Mn₆Ti₂N₇ (space group P4/mmm) | r2SCAN meta-GGA | site magnetic moment (max.) 3.32 μ_B | magnetisation μ_0M 0.56 T | absolute value of the spin polarization at E_F 9 % | energy of the lowest non-ferromagnetic order relative to the ferromagnetic state -111 meV per magnetic atom
Co₁₅Pt₅Cu₃Ge (space group P-3m1) | r2SCAN meta-GGA (remark: the magnetic order is undecided) | site magnetic moment (max.) 2.06 μ_B | magnetisation μ_0M 1.21 T | absolute value of the spin polarization at E_F 47 % | energy of the lowest non-ferromagnetic order relative to the ferromagnetic state 0.0 meV per magnetic atom